DFT results

Si(110):H with one Si–H bond per top-layer atom, reaction Si-H* + Hf(MeCp)2Me(OMe) → Si-Hf(MeCp)2Me* + MeOH (Hf(MeCp)2Me(OMe) = methoxo(methyl)bis(methylcyclopentadienyl)hafnium), supercell area of 1.25 nm²
functional: r2SCAN+rVV10
length of the new Hf-Si bond in the product: 3.17 angstrom